Simulation summary

| crystal | case | theory | remark | adsorption energy (negative if bound) [eV] |
|---|---|---|---|---|
| H₂O on clean Ru(0001) | molecular adsorption, coverage 0.99 nm⁻² | RPBE | the same calculation in r2SCAN+rVV10 missed its lab check | -0.21 |